Calculations on Ni substituting for Pb in alpha-PbO (space group P4/nmm, #129) (1 in 16) with rev-vdW-DF2 (remark: doubtful) yield a substitution energy E_sub of 1.04 eV.
Calculations on Si substituting for In (site 3 of 3) in orthorhombic In4Ga3AlN8 (space group Cmm2, #35) (1 in 8) with LDA (remark: doubtful: it includes the strain energy of another functional's geometry) yield a substitution energy E_sub of -1.75 eV.